Ca2Mg3Al (space group R-3m, no. 166)
functional: r2SCAN
K_0: 37 GPa